LaAl2Sb in P4/mmm / r²SCAN+SOC / formation enthalpy -0.44 eV per atom
WC in No. 63 / PET-MAD-S 1.6 (machine-learned potential) / formation enthalpy 0.37 eV per atom; vs lab value: WC (hexagonal, P-6m2): formation enthalpy -38.1 kJ/mol (298 K, error above 10%)
Zn₃Ni₂Zr in No. 191 / N12 / formation enthalpy -0.35 eV per atom
Ca4BiSe2I in I4/mmm / WC / formation enthalpy -1.58 eV per atom
Ni3InSi2 in P6/mmm / MACE-MPA-0 (machine-learned potential) / formation enthalpy -0.39 eV per atom
ordered Sn₀.₂Ge₀.₇Si₀.₁ in No. 44 / PET-OMAD-S (machine-learned potential) / formation enthalpy 0.04 eV per atom
RaInO6I in P312 / DFT (LDA) (remark: doubtful: it includes the strain energy of another functional's geometry) / formation enthalpy -1.77 eV per atom
B19 PtV in No. 51 / MS-B86bl (remark: doubtful: it includes the strain energy of another functional's geometry) / formation enthalpy -0.66 eV per atom